Computed values

compound & case & functional & remark & result \\
\hline
surface reaction MoCl$_4$_ads → MoCl$_3$_ads + Cl_ads on Mo(321) with 10.8 × 10¹⁴ cm⁻² of preadsorbed O & 1.11 nm² surface supercell & RPBE//rev-vdW-DF2 & the layer rearranges into a higher form than its reference, and a lower one may exist & TS energy vs. gas-phase reactant -0.93 eV; transition-state destabilization relative to the clean surface, both energies referenced to the gas (positive = less stable) 2.80 eV \\
the reaction CH3CH(CH3)OH* → CH3CH(CH2)OH* + H* on Rh(111) precovered with 1.9 (MeCp) per nm² & 1.57 nm² cell & RPBE//rev-vdW-DF2 & any barrier to entering the layer is left out & TS energy vs. gas-phase reactant 1.50 eV \\
Ru(C2H5)Cp(CO)2* → Ru(C2H4)Cp(CO)2* + H* on Ru(0001) precovered with 3.1 C$_2$H$_5$ per nm² & 1.59 nm² surface supercell & optB88-vdW//rev-vdW-DF2 & the same calculation in rev-vdW-DF2 missed its lab check on clean surfaces' barriers; the barrier may be too high, as the path starts above the reactants' lowest state; any barrier to entering the layer is left out & TS energy vs. gas-phase reactant -1.68 eV \\
the reaction Ir(acac)3* → Ir(CH3C(O)CC(CH3)O)(acac)2* + H* on Ir(111) precovered with 3.7 CH3 per nm² & 1.61 nm² cell, acac: acetylacetonate & optB88-vdW//rev-vdW-DF2 & the same calculation in rev-vdW-DF2 missed its lab check on clean surfaces' barriers; any barrier to entering the layer is left out & TS energy vs. gas-phase reactant -1.04 eV \\
Al(CH$_3$)$_2$Cl* → Al(CH$_3$)$_2$* + Cl* on the Al-terminated RuAl(100) surface with 1.9 PF$_3$/nm² preadsorbed & 1.07 nm² surface supercell & r2SCAN+rVV10//rev-vdW-DF2 & the same calculation in rev-vdW-DF2 missed its lab check on clean surfaces' barriers & TS energy vs. gas-phase reactant -1.66 eV; transition-state destabilization relative to the clean surface, both energies referenced to the gas (positive = less stable) -0.38 eV \\